When AlH(CH3)2* → AlH(CH3)* + CH3* on the (111) face of Al3Sc, Al/Sc-terminated, with 8.6 Br nm⁻² preadsorbed (lateral cell area: 1.16 nm²) is calculated with RPBE//rev-vdW-DF2 (remark: no saddle, and the path may rise further), the barrier along the proposed path, relative to the gas-phase reactant is 1.87 eV. We ran RPBE//rev-vdW-DF2 on the splitting of Al(CH3)2Cl* into Al(CH3)Cl* and CH3* on the aluminum-terminated (110) face of Al3Ta already carrying 17.9 adsorbed tantalum atoms per square nanometer (lateral cell area: 1.4 nm²) (remark: no saddle, as the path falls straight to the products; further bonds break past the saddle) and found that its barrier along the proposed path, relative to the gas-phase reactant is -2.26 eV. When RhCl(PF3)2* → RhCl(PF3)* + PF3* on Rh(111) precovered with 15.9 Zn atoms/nm² (lateral cell area: 1.57 nm²) is calculated with rev-vdW-DF2 (remark: this method missed its lab check on clean surfaces' barriers; no saddle was found on the path), the barrier along the proposed path, relative to the gas-phase reactant is -1.32 eV and the difference in the proposed energy profile's maximum, precovered minus clean surface, with the gas phase as energy zero is 1.87 eV.